| crystal | space group | case | theory | remark | result |
|---|---|---|---|---|---|
| NiPt$_{5}$P | P4/mmm | - | DFT-r2SCAN | not the ground state; doubtful | density of states within about 0.4 eV of the Fermi level 1.079 states/eV per atom |
| CoFe$_{2}$Mn$_{2}$ | I4/mmm | - | DFT-HSE06 | - | density of states within about 0.4 eV of the Fermi level 0.399 states/eV per atom; spin polarisation near the Fermi level -48.44 %; largest spin moment on one atom 3.597 μB |
| ZnCu$_{2}$Au | P4/mmm | neutral antisite Cu on the Zn sublattice, 32-atom cell | DFT (LDA) | - | density of states within about 0.4 eV of the Fermi level 0.290 states/eV per atom |
| In$_{5}$PdZr | P4/mmm | - | r2SCAN+SOC | - | density of states within about 0.4 eV of the Fermi level 0.426 states/eV per atom |
| A15 PtV$_{3}$ | - | Nb on the vanadium site, 1 in 24 | DFT-r2SCAN | - | density of states within about 0.4 eV of the Fermi level 1.152 states/eV per atom |
| CdSn$_{2}$Te$_{3}$ | Fmmm | - | HISS | - | density of states within about 0.4 eV of the Fermi level 0.120 states/eV per atom |
| Y2RuIn3 | P63/mmc | neutral Ru interstitial, 36-atom cell | SG4 | - | density of states within about 0.4 eV of the Fermi level 0.603 states/eV per atom |
| Nb$_{4}$BaO$_{6}$ | Cmmm | Ta on the Nb site (5-fold site), 1 in 12 | HSE12s | - | density of states within about 0.4 eV of the Fermi level 0.158 states/eV per atom |
| iron disilicide | P4/mmm | Ru on the Si site, 1 in 16 | DFT-PBEsol | - | density of states within about 0.4 eV of the Fermi level 0.457 states/eV per atom |
| Sn$_{3}$Si$_{3}$CGe$_{5}$ | Cm | neutral antisite Sn on the Si sublattice (site 1 of 3), 36-atom cell | DFT-HSE06 | - | density of states within about 0.4 eV of the Fermi level 0.018 states/eV per atom |
| Ru$_{4}$YLa | F$\bar{4}$3m | - | HSE12s | - | density of states within about 0.4 eV of the Fermi level 0.601 states/eV per atom |
| PdPt$_{2}$Ta | Pmmn | - | DFT-r2SCAN | - | density of states within about 0.4 eV of the Fermi level 0.435 states/eV per atom |
| hexagonal hafnium diboride | - | Cr on the Hf site, 1 in 8 | DFT-PBEsol | doubtful | density of states within about 0.4 eV of the Fermi level 0.215 states/eV per atom; net spin moment of the cell 0.007 μB; largest spin moment on one atom 0.007 μB |
| RhFe$_{4}$Cr | F$\bar{4}$3m | neutral vacancy on the Fe sublattice, 24-atom cell | DFT-PBEsol | doubtful | density of states within about 0.4 eV of the Fermi level 1.052 states/eV per atom; spin polarisation near the Fermi level 7.02 %; net spin moment of the cell 20.35 μB; largest spin moment on one atom 2.365 μB |
| Cu$_{2}$CaAs$_{2}$ | Cmme | Zn on the Cu site (5-fold site), 1 in 12 | r2SCAN+rVV10 | - | density of states within about 0.4 eV of the Fermi level 0.258 states/eV per atom |
| Pt$_{2}$Se$_{3}$ | C2/m | - | r2SCAN+D3(BJ) | - | density of states within about 0.4 eV of the Fermi level 0.269 states/eV per atom |
| SnGe$_{2}$Si$_{4}$ | P1 | Ga on the Ge site (site 3 of 4), 1 in 8 | DFT-r2SCAN | - | density of states within about 0.4 eV of the Fermi level 0.078 states/eV per atom |
| Ca4Au3Bi | R-3m | - | DFT-r2SCAN | - | density of states within about 0.4 eV of the Fermi level 0.455 states/eV per atom; shear modulus (Hill average) 19.88 GPa; Young's modulus (Hill average) 51.42 GPa; elastic constant C11 82.11 GPa; elastic constant C12 38.73 GPa; elastic constant C13 29.14 GPa |
| PtAu5Cu6 | Immm | - | DFT-PBEsol | - | density of states within about 0.4 eV of the Fermi level 0.266 states/eV per atom; shear modulus (Hill average) 58.46 GPa; Young's modulus (Hill average) 158.4 GPa; Poisson's ratio (Hill average) 0.355; longitudinal speed of sound in a polycrystal 4.103 km/s; transverse speed of sound in a polycrystal 1.948 km/s |
| Y3Au2Ag3 | P31m | neutral C interstitial, 24-atom cell | WC | - | density of states within about 0.4 eV of the Fermi level 0.560 states/eV per atom |
| VMgF$_{6}$ | R$\bar{3}$ | neutral native F interstitial, 32-atom cell | DFT-HSE06 | - | density of states within about 0.4 eV of the Fermi level 0.000 states/eV per atom; net spin moment of the cell 3 μB; largest spin moment on one atom 0.836 μB |
| Au$_{2}$NpSi$_{2}$ | I4/mmm | - | DFT-PBEsol | - | density of states within about 0.4 eV of the Fermi level 1.461 states/eV per atom; spin polarisation near the Fermi level 81.08 %; largest spin moment on one atom 3.746 μB |
| AgCu$_{2}$Co$_{7}$ | Amm2 | - | DFT-PBEsol | - | density of states within about 0.4 eV of the Fermi level 0.961 states/eV per atom; spin polarisation near the Fermi level -60.25 %; largest spin moment on one atom 1.620 μB; energy of mixing from Co7Ag3 and Co7Cu3 in the Amm2 structure 6.760 meV/atom |
| Sc2AsSb | P63/mmc | neutral Sb vacancy, 32-atom cell | DFT-r2SCAN | - | density of states within about 0.4 eV of the Fermi level 0.367 states/eV per atom |